GGA-PBEsol run on monoclinic BaGa2As2 (P2_1/c, monoclinic) finished: min. internuclear distance = 2.514 Å
GGA-PBEsol run on monoclinic WMo2 (C2/m, monoclinic) finished: min. internuclear distance = 2.715 Å
GGA-PBEsol run on Ca2NH (P-3m1), (10-10) surface, 9.0 Å film finished: min. internuclear distance = 2.263 Å
r²SCAN run on monoclinic barium tellurite (P2_1/m, monoclinic) finished: min. internuclear distance = 1.869 Å
GGA-PBEsol run on monoclinic Ni3Al4 (C2/m, monoclinic) finished: min. internuclear distance = 2.412 Å
LDA run on monoclinic Co2Al5 (C2/m, monoclinic) finished: min. internuclear distance = 2.438 Å
GGA-PBE run on ZnSnO3 (C2/m) finished: min. internuclear distance = 1.903 Å
GGA-PBE run on Zr2NiP (P21/m) finished: min. internuclear distance = 2.316 Å